Compound	Space group	Case	Theory	Remark	Result	lab value
Al1 B2	-	(10$\bar{1}$1) thin film, about 10 Å thick, with Mn for the outermost Al	HSE06	-	E$_{vac}$ − E$_{F}$ 4.32 eV	-
Mo4 S7 Te1	No. 156	neutral S monovacancy ($\mathrm{V_{S}}$) (site 4 of 7), 36-atom cell	GFN1-xTB (tight binding)	doubtful: it relaxed to a cell whose proportions differ from the given one's by over 8%	calculated max. energy gap near E$_{F}$ 0.283 eV; calculated E$_{gap}$ (HOMO-LUMO) 0.024 eV	-
chalcopyrite AgInTe$_{2}$	-	Se substitutional on Te ($\mathrm{Se_{Te}}$), 1 in 16	M06-SX	-	calculated max. energy gap near E$_{F}$ 1.106 eV; calculated E$_{gap}$ (HOMO-LUMO) 1.106 eV	undoped AgInTe2 (chalcopyrite, I-42d): band gap = 0.95 eV
Sn3Ge5Si4	Cm	neutral Si vacancy (next to 3 Ge and 1 Si), 36-atom cell	r²SCAN	-	average nearest-neighbor outward relaxation at the defect site -0.544 Å; largest displacement magnitude among host-lattice atoms 2.270 Å	-